gas-phase reaction Si(iPr)F3 → SiF3 + iPr / ωB97M-V//PBE0-D3(BJ) / DH_298 (bond dissociation enthalpy) 398.8 kJ/mol / G(products) − G(reactants) at 298 K and 1 bar 342 kJ/mol / G(products) − G(reactants) at 500 K and 1 bar 303 kJ/mol / G(products) − G(reactants) at 700 K and 1 bar 265 kJ/mol
the gas-phase reaction Ir(iPr-amd)(cod) → Ir(cod) + iPr-amd, cod: 1,5-cyclooctadiene, iPr-amd: N,N'-diisopropylacetamidinato / ωB97M-V//PBE0-D3(BJ) (remark: not checked against measurements) / DH_298 (bond dissociation enthalpy) 469.2 kJ/mol / G(products) − G(reactants) at 298 K and 1 bar 401 kJ/mol / G(products) − G(reactants) at 500 K and 1 bar 352 kJ/mol / G(products) − G(reactants) at 700 K and 1 bar 303 kJ/mol
the gas-phase reaction GaMe2(iPr) → GaMe2 + iPr / PBE0-D3(BJ) (remark: not checked against measurements) / DH_298 (bond dissociation enthalpy) 262.1 kJ/mol / entropy of reaction at 298 K and 1 bar 175 J/(mol K)
gas-phase reaction Bi(NHtBu)3 → Bi(NHtBu)2 + NHtBu / ωB97M-V//PBE0-D3(BJ) (remark: not checked against measurements) / DH_298 (bond dissociation enthalpy) 220.0 kJ/mol / G(products) − G(reactants) at 298 K and 1 bar 158 kJ/mol / G(products) − G(reactants) at 500 K and 1 bar 113 kJ/mol / G(products) − G(reactants) at 700 K and 1 bar 68 kJ/mol